First-principles data

Q: What does HSE06+D3 give for C2H8FN4O4P (Cc) (-0.8% uniaxial strain along [001])?
A: The computed lowest direct band-gap energy E<sub>dir</sub> is 6.695 eV, the strain energy per atom is 0.072 meV atom⁻¹ and the uniaxial stress (+ tensile, − compressive) is -0.093 GPa.